Calculated properties

Calculations on LaRhPdGe₂ in P4/nmm with r2SCAN yield a field gradient Vzz (Pd) of -0.92 ×10²¹ V/m², a field gradient's asymmetry (Pd) of 0.00, a quadrupole coupling size (Pd) of 14.7 MHz and a highest NQR line (Pd) of 4.42 MHz. Calculations on Cs₂NaAsO₄ in P2₁/m with r2SCAN yield a field gradient Vzz (Na) of 0.50 ×10²¹ V/m², a field gradient's asymmetry (Na) of 0.25, a quadrupole coupling size (Na) of 1.25 MHz, a highest NQR line (Na) of 0.631 MHz, a field gradient Vzz (As) of -1.28 ×10²¹ V/m² and a field gradient's asymmetry (As) of 0.46. Calculations on SrMnOS in Cmc21 with r2SCAN yield a field gradient Vzz (S) of -2.91 ×10²¹ V/m², a field gradient's asymmetry (S) of 0.78, a quadrupole coupling size (S) of 4.89 MHz and a highest NQR line (S) of 2.68 MHz. Calculations on Ca₃AgSn₃Bi₂ in P6̄2m with r²SCAN+rVV10 yield a field gradient Vzz (Ca) of 0.34 ×10²¹ V/m², a field gradient's asymmetry (Ca) of 0.89, a quadrupole coupling size (Ca) of 0.334 MHz, a highest NQR line (Ca) of 0.065 MHz, a field gradient Vzz (Ag) of -3.74 ×10²¹ V/m² and a field gradient's asymmetry (Ag) of 0.00. With r2SCAN, we obtain for Mg₂Ni₃As in P6₃/mmc a field gradient Vzz (Mg) of -1.39 ×10²¹ V/m², a field gradient's asymmetry (Mg) of 0.00, a quadrupole coupling size (Mg) of 6.67 MHz, a highest NQR line (Mg) of 2.00 MHz, a field gradient Vzz (Ni) of 2.98 ×10²¹ V/m² and a field gradient's asymmetry (Ni) of 0.77. With r2SCAN, we obtain for Co3Ga2Al in P4/mmm a field gradient Vzz (Ga) of 0.12 ×10²¹ V/m², a field gradient's asymmetry (Ga) of 0.00, a quadrupole coupling size (Ga) of 0.491 MHz, a highest NQR line (Ga) of 0.245 MHz, a field gradient Vzz (Al) of 0.58 ×10²¹ V/m² and a field gradient's asymmetry (Al) of 0.00. Calculations on AlZrSbO₆ in P4₂nm with r2SCAN yield a field gradient Vzz (Al) of -0.62 ×10²¹ V/m², a field gradient's asymmetry (Al) of 0.17, a quadrupole coupling size (Al) of 2.19 MHz, a highest NQR line (Al) of 0.652 MHz, a field gradient Vzz (Zr) of 8.48 ×10²¹ V/m² and a field gradient's asymmetry (Zr) of 0.30. With r²SCAN+rVV10, we obtain for RbCuThTe3 in Cmcm a field gradient Vzz (Rb) of -0.84 ×10²¹ V/m², a field gradient's asymmetry (Rb) of 0.43, a quadrupole coupling size (Rb) of 2.70 MHz, a highest NQR line (Rb) of 1.39 MHz, a field gradient Vzz (Cu) of -0.27 ×10²¹ V/m² and a field gradient's asymmetry (Cu) of 0.44. With r2SCAN, we obtain for ScTi2Pd3 in Cmmm a field gradient Vzz (Sc) of -1.22 ×10²¹ V/m², a field gradient's asymmetry (Sc) of 0.97, a quadrupole coupling size (Sc) of 6.50 MHz and a highest NQR line (Sc) of 1.25 MHz. With r2SCAN, we obtain for Mg₂ZrZn₆ in P6/mmm a field gradient Vzz (Mg) of -0.60 ×10²¹ V/m², a field gradient's asymmetry (Mg) of 0.00, a quadrupole coupling size (Mg) of 2.86 MHz, a highest NQR line (Mg) of 0.859 MHz, a field gradient Vzz (Zr) of -2.04 ×10²¹ V/m² and a field gradient's asymmetry (Zr) of 0.00. Calculations on MgCo₃Ru₃P₄ in P6̄m2 with r2SCAN yield a field gradient Vzz (Mg) of 0.54 ×10²¹ V/m², a field gradient's asymmetry (Mg) of 0.00, a quadrupole coupling size (Mg) of 2.62 MHz, a highest NQR line (Mg) of 0.785 MHz, a field gradient Vzz (Co) of -3.40 ×10²¹ V/m² and a field gradient's asymmetry (Co) of 0.63. Calculations on Fr₂BaP₂O₆ in R3̄m with r2SCAN yield a field gradient Vzz (Fr) of 19.6 ×10²¹ V/m², a field gradient's asymmetry (Fr) of 0.00, a field gradient Vzz (Ba) of 6.57 ×10²¹ V/m², a field gradient's asymmetry (Ba) of 0.00, a quadrupole coupling size (Ba) of 37.5 MHz and a highest NQR line (Ba) of 18.7 MHz. With r2SCAN, we obtain for YCoAl in Pnma a field gradient Vzz (Y) of 3.45 ×10²¹ V/m², a field gradient's asymmetry (Y) of 0.74, a field gradient Vzz (Co) of 2.15 ×10²¹ V/m², a field gradient's asymmetry (Co) of 0.07, a quadrupole coupling size (Co) of 21.8 MHz and a highest NQR line (Co) of 4.68 MHz. With r2SCAN, we obtain for Pd2AgZn2 in P4/mbm a field gradient Vzz (Pd) of -6.09 ×10²¹ V/m², a field gradient's asymmetry (Pd) of 0.32, a quadrupole coupling size (Pd) of 97.1 MHz, a highest NQR line (Pd) of 28.6 MHz, a field gradient Vzz (Ag) of 2.87 ×10²¹ V/m² and a field gradient's asymmetry (Ag) of 0.00. With r2SCAN, we obtain for Cr₄GeSiC₂ in P6̄m2 a field gradient Vzz (Ge) of -20.2 ×10²¹ V/m², a field gradient's asymmetry (Ge) of 0.00, a quadrupole coupling size (Ge) of 95.6 MHz, a highest NQR line (Ge) of 15.9 MHz, a field gradient Vzz (Si) of -7.35 ×10²¹ V/m² and a field gradient's asymmetry (Si) of 0.00. With r2SCAN, we obtain for Mg₆PdO₈ in Fm3̄m a field gradient Vzz (Mg) of 0.34 ×10²¹ V/m², a field gradient's asymmetry (Mg) of 0.12, a quadrupole coupling size (Mg) of 1.65 MHz, a highest NQR line (Mg) of 0.494 MHz and a field gradient Vzz (Pd) of 0.00 ×10²¹ V/m². Calculations on Sr2Pd3CuGe4 in P-4m2 with r2SCAN yield a field gradient Vzz (Sr) of 1.64 ×10²¹ V/m², a field gradient's asymmetry (Sr) of 0.27, a quadrupole coupling size (Sr) of 12.1 MHz, a highest NQR line (Sr) of 2.01 MHz, a field gradient Vzz (Cu) of 1.03 ×10²¹ V/m² and a field gradient's asymmetry (Cu) of 0.00. Calculations on Ta₅W₄Cr in P4/mmm with r2SCAN yield a field gradient Vzz (Cr) of -0.83 ×10²¹ V/m², a field gradient's asymmetry (Cr) of 0.00, a quadrupole coupling size (Cr) of 2.99 MHz and a highest NQR line (Cr) of 1.50 MHz. With r²SCAN+rVV10, we obtain for Tl₃RhPa₂Se₆ in C2/m a field gradient Vzz (Rh) of 5.82 ×10²¹ V/m² and a field gradient's asymmetry (Rh) of 0.17. Calculations on Ca2Cu3ZnAs4 in P-4m2 with r2SCAN yield a field gradient Vzz (Ca) of 0.70 ×10²¹ V/m², a field gradient's asymmetry (Ca) of 0.37, a quadrupole coupling size (Ca) of 0.693 MHz, a highest NQR line (Ca) of 0.146 MHz, a field gradient Vzz (Zn) of -0.73 ×10²¹ V/m² and a field gradient's asymmetry (Zn) of 0.00. Calculations on Pd₈Cu₂Au₃ in P2/m with r2SCAN yield a field gradient Vzz (Cu) of 0.53 ×10²¹ V/m², a field gradient's asymmetry (Cu) of 0.17, a quadrupole coupling size (Cu) of 2.82 MHz and a highest NQR line (Cu) of 1.42 MHz. Calculations on KNiAsF₆ in P3 with r²SCAN+U yield a field gradient Vzz (K) of -1.49 ×10²¹ V/m², a field gradient's asymmetry (K) of 0.00, a quadrupole coupling size (K) of 2.17 MHz, a highest NQR line (K) of 1.09 MHz, a field gradient Vzz (Ni) of 0.91 ×10²¹ V/m² and a field gradient's asymmetry (Ni) of 0.00. Calculations on La₈CuSn₂ in C2/m with r2SCAN yield a field gradient Vzz (Cu) of -0.59 ×10²¹ V/m², a field gradient's asymmetry (Cu) of 0.01, a quadrupole coupling size (Cu) of 3.13 MHz, a highest NQR line (Cu) of 1.57 MHz, a field gradient Vzz (Sn) of 5.60 ×10²¹ V/m² and a field gradient's asymmetry (Sn) of 0.79. With r2SCAN, we obtain for La₂Fe₂Sn₂C in C2/m a field gradient Vzz (La) of -5.62 ×10²¹ V/m², a field gradient's asymmetry (La) of 0.09, a quadrupole coupling size (La) of 28.0 MHz, a highest NQR line (La) of 5.99 MHz, a field gradient Vzz (Fe) of -5.79 ×10²¹ V/m² and a field gradient's asymmetry (Fe) of 0.45. With r2SCAN, we obtain for Ba2AgAl in P21/m a field gradient Vzz (Ag) of -16.2 ×10²¹ V/m², a field gradient's asymmetry (Ag) of 0.10, a field gradient Vzz (Al) of -1.10 ×10²¹ V/m², a field gradient's asymmetry (Al) of 1, a quadrupole coupling size (Al) of 3.89 MHz and a highest NQR line (Al) of 1.03 MHz. Calculations on K₃Mg₂HgF₉ in P3̄m1 with r2SCAN yield a field gradient Vzz (Mg) of 0.136 ×10²¹ V/m², a field gradient's asymmetry (Mg) of 0.00, a quadrupole coupling size (Mg) of 0.654 MHz and a highest NQR line (Mg) of 0.196 MHz. With r2SCAN, we obtain for Ca₂Pt₄Ge₃As in P4̄m2 a field gradient Vzz (Ca) of -0.52 ×10²¹ V/m², a field gradient's asymmetry (Ca) of 0.85, a quadrupole coupling size (Ca) of 0.513 MHz, a highest NQR line (Ca) of 0.101 MHz, a field gradient Vzz (As) of -7.75 ×10²¹ V/m² and a field gradient's asymmetry (As) of 0.00. Calculations on PtAlIrO₆ in P3̄1c with r2SCAN yield a field gradient Vzz (Al) of 0.18 ×10²¹ V/m², a field gradient's asymmetry (Al) of 0.00, a quadrupole coupling size (Al) of 0.639 MHz, a highest NQR line (Al) of 0.192 MHz, a field gradient Vzz (O) of 11.4 ×10²¹ V/m² and a field gradient's asymmetry (O) of 0.77. Calculations on NbWSi₄ in C2/m with r2SCAN yield a field gradient Vzz (Nb) of 4.25 ×10²¹ V/m², a field gradient's asymmetry (Nb) of 0.90, a quadrupole coupling size (Nb) of 32.9 MHz, a highest NQR line (Nb) of 5.10 MHz, a field gradient Vzz (W) of 9.31 ×10²¹ V/m² and a field gradient's asymmetry (W) of 0.93. With r2SCAN, we obtain for Sm₂Ta₂O₇Cl₂ in C2/m a field gradient Vzz (Ta) of 14.6 ×10²¹ V/m², a field gradient's asymmetry (Ta) of 0.06, a quadrupole coupling size (Ta) of 1121 MHz, a highest NQR line (Ta) of 240 MHz, a field gradient Vzz (Cl) of 3.55 ×10²¹ V/m² and a field gradient's asymmetry (Cl) of 0.94. Calculations on CsFeOsO6 in P312 with r²SCAN+U yield a field gradient Vzz (O) of 5.59 ×10²¹ V/m², a field gradient's asymmetry (O) of 0.68, a quadrupole coupling size (O) of 3.46 MHz and a highest NQR line (O) of 0.966 MHz. Calculations on AmClF in P4/nmm with r2SCAN yield a field gradient Vzz (Cl) of -1.61 ×10²¹ V/m², a field gradient's asymmetry (Cl) of 0.02, a quadrupole coupling size (Cl) of 3.18 MHz, a highest NQR line (Cl) of 1.59 MHz, a field gradient Vzz (F) of 0.61 ×10²¹ V/m² and a field gradient's asymmetry (F) of 0.04.